{"compound": "Ir3Co", "space_group": "Pm-3m", "method": "PBEsol+DMFT", "maximum long-time d-shell magnetic moment in the paramagnetic phase [μB]": 0.405, "instantaneous d-shell moment (maximum over sites) [μB]": 1.533, "ratio of the quasiparticle effective mass to the band mass": 1.212}
{"compound": "CoPSe", "space_group": "Pmn2_1", "method": "PBEsol+DMFT", "maximum long-time d-shell magnetic moment in the paramagnetic phase [μB]": 0.000, "instantaneous d-shell moment (maximum over sites) [μB]": 1.318, "ratio of the quasiparticle effective mass to the band mass": 1.159}
{"compound": "NiFeS2", "space_group": "P-4m2", "method": "PBEsol+DMFT", "maximum long-time d-shell magnetic moment in the paramagnetic phase [μB]": 1.438, "instantaneous d-shell moment (maximum over sites) [μB]": 2.280, "ratio of the quasiparticle effective mass to the band mass": 2.365}
{"compound": "MgAl2TiO6", "space_group": "R3", "method": "PBEsol+DMFT", "maximum long-time d-shell magnetic moment in the paramagnetic phase [μB]": 0.000, "instantaneous d-shell moment (maximum over sites) [μB]": 1.156}
{"compound": "ZnRh2Ga", "space_group": "Fm-3m", "method": "PBEsol+DMFT", "maximum long-time d-shell magnetic moment in the paramagnetic phase [μB]": 0.044, "instantaneous d-shell moment (maximum over sites) [μB]": 1.128, "ratio of the quasiparticle effective mass to the band mass": 1.118}
{"compound": "perovskite SrFeO3", "system": "-1.5% biaxial strain in the (110) plane", "method": "PBEsol+DMFT", "maximum long-time d-shell magnetic moment in the paramagnetic phase [μB]": 3.669, "instantaneous d-shell moment (maximum over sites) [μB]": 3.841}
{"compound": "Ti2CN", "space_group": "Cmc2_1", "method": "PBEsol+DMFT", "maximum long-time d-shell magnetic moment in the paramagnetic phase [μB]": 0.127, "instantaneous d-shell moment (maximum over sites) [μB]": 1.488, "ratio of the quasiparticle effective mass to the band mass": 1.173}
{"compound": "MgMo2O4", "space_group": "Fd-3m", "system": "at 12 GPa", "method": "PBEsol+DMFT", "maximum long-time d-shell magnetic moment in the paramagnetic phase [μB]": 0.310, "instantaneous d-shell moment (maximum over sites) [μB]": 1.726, "ratio of the quasiparticle effective mass to the band mass": 1.383}